Calculated properties

* CuSrAs (11-20) surface (P6<sub>3</sub>/mmc), t<sub>film</sub> = 4.2 Å: hybrid DFT (HSE06) (remark: doubtful: this k-mesh is coarse for a metal) EA 2.4 eV